Simulation summary

A neutral V_Cu center (next to 8 Al and 3 Pt) in trigonal PtNiCu2Al6 intermetallic [P3m1, no. 156] (30-atom supercell, elemental reference states) was studied in SevenNet-0 (machine-learned potential), where its formation energy equals 0.49 eV. A neutral v_Hf center (site 4 of 4) in triclinic vanadium hafnium tantalum carbide VHf4TaC6 [P1, no. 1] (36-atom supercell, elemental reference states) was studied in mBEEF (remark: doubtful: it includes the strain energy of another functional's geometry), where its formation energy equals 7.71 eV. Within r2SCAN, a neutral V_Ni center in cubic NbCoNiAl intermetallic [F-43m, no. 216] (32-atom supercell, elemental reference states) (remark: doubtful) is found to have a formation energy of 0.94 eV. A neutral V_Ag center in tetragonal Zr2Pd2Ag2InAl [P-4m2, no. 115] (32-atom supercell, elemental reference states) was studied in r2SCAN+SOC (remark: doubtful: it includes the strain energy of another functional's geometry), where its formation energy equals 0.16 eV. Within LDA, a neutral N interstitial in YScN2 [R3m] (48-atom cell, from the pure elements) (remark: doubtful: it includes the strain energy of another functional's geometry) is found to have a formation energy of 1.52 eV. A neutral O vacancy in LiSr2AgO4 [P4/mmm] (32-atom cell, from the pure elements) was studied in r2SCAN+D3(BJ)-ATM, where its formation energy equals 2.27 eV. Within PBEsol, neutral Ti on the K site (site 1 of 2) in Ta₂TiK₃O₉ [#164] (30-atom cell, from the pure elements) is found to have a formation energy of -3.69 eV. Within PET-OMAD-S (machine-learned potential), a neutral Ge-on-Si antisite (site 3 of 8) in GeSi8C [Cm] (60-atom cell, from the pure elements) is found to have a formation energy of 0.07 eV. Within LDA, a neutral Ti_Zr center in tetragonal zirconium titanium nickel antimonide Zr2TiNi4Sb4 [I-42m, no. 121] (33-atom supercell, elemental reference states) (remark: doubtful: it includes the strain energy of another functional's geometry) is found to have a formation energy of 0.60 eV. Within PBEsol, a neutral V_O center (site 1 of 4) in trigonal TiSi3O8 [P3, no. 143] (36-atom supercell, elemental reference states) is found to have a formation energy of 5.43 eV. A neutral Se_Te center (site 1 of 3) in orthorhombic Cd8SSe2Te5 [Pmm2, no. 25] (32-atom supercell, elemental reference states) was studied in MACE-MPA-0 (machine-learned potential), where its formation energy equals -0.31 eV. A neutral V_Ta center (site 2 of 2) in trigonal tantalum tungsten molybdenum nitride Ta2WMoN4 [P3m1, no. 156] (32-atom supercell, elemental reference states) was studied in LDA (remark: doubtful: it includes the strain energy of another functional's geometry), where its formation energy equals 2.01 eV. A neutral V_S center in rhombohedral Cu3NbS3Se [R3m, no. 160] (32-atom supercell, elemental reference states) was studied in HSE06 (remark: doubtful: it includes the strain energy of another functional's geometry), where its formation energy equals 3.79 eV. Within r2SCAN+rVV10, a neutral Te_i center in triclinic PbCdSeTe [P1, no. 1] (36-atom supercell, elemental reference states) (remark: doubtful: it includes the strain energy of another functional's geometry) is found to have a formation energy of 0.42 eV. A neutral P_N center (site 2 of 2) in triclinic In6N2PAs3 [P1, no. 1] (24-atom supercell, elemental reference states) was studied in HSE06 (remark: doubtful: it includes the strain energy of another functional's geometry), where its formation energy equals -1.55 eV. Within r2SCAN+D3(BJ)-ATM+SOC, a neutral H_i center in rhombohedral hafnium zirconium titanium nitride HfZrTi3N5 [R3m, no. 160] (40-atom supercell, elemental reference states) (remark: doubtful: it includes the strain energy of another functional's geometry) is found to have a formation energy of 1.60 eV.